DFT results

Crystal, Symmetry, Method, Minimum P-Ti distance [Å], Minimum Ti-Ti distance [Å]
TiP, "P6_3/mmc, #194", rev-vdW-DF2, 2.429, 3.121